Computed values

crystal; space group; case; method; electron effective mass m* [mₑ]; expt.
ordered AlP₀.₅Sb₀.₅; R3m, rhombohedral; -; DFT-PBEsol; 0.16; -
ordered Sn₀.₅Si₀.₅O₂; P2₁, monoclinic; -; DFT-PBEsol; 0.53; -
8H-ZnS; P63mc; -3% biaxial strain in the (0001) plane; DFT (LDA); 0.18; unstrained ZnS (phase not stated): electron mass = 0.28 m_e (300 K)
WMoSe2Te2; P-6m2; +0.5% biaxial strain in the (0001) plane; rev-vdW-DF2; 0.46; -